First-principles data

[optB86b-vdW] Ta-Mo compound Ta₄Mo₃ (space group C2/m), (100) facet, 10.1 Å thick layer (remark: doubtful: it includes the strain energy of another functional's geometry): surface energy per unit area = 3.22 J m⁻²
[HSE] Al₂AsSb (space group R-3m), (010) facet, 5.7 Å thick layer (remark: doubtful: it includes the strain energy of another functional's geometry): surface energy per unit area = 0.82 J m⁻²
[r²SCAN] HfZr2C3 (space group P-3m1), (10-10) surface, 5.7 Å film: surface energy per unit area = 3.86 J m⁻²
[r²SCAN+SOC] hafnium zirconium carbide (HfZr₄C₅) (space group I4/mmm), (110) facet, 7.0 Å thick layer (remark: doubtful: it includes the strain energy of another functional's geometry): surface energy per unit area = 1.77 J m⁻²
[MACE-MPA-0 (machine-learned potential)] tantalum nickel silicide (TaNiSi) (space group R-3m), (10-11) facet, 6.6 Å thick layer: surface energy per unit area = 2.00 J m⁻²
[LDA] distrontium silicate (Sr₂SiO₄) (space group P2₁/m), (110) facet, 7.7 Å thick layer (remark: doubtful: it includes the strain energy of another functional's geometry): surface energy per unit area = 1.20 J m⁻²
[GGA-PBEsol] Ba2PtSi (space group Amm2), (010) surface, 5.0 Å film: surface energy per unit area = 0.47 J m⁻²
[HSE] In₄AlPAs₄ (space group I-4m2), (100) facet, 4.2 Å thick layer: surface energy per unit area = 0.49 J m⁻²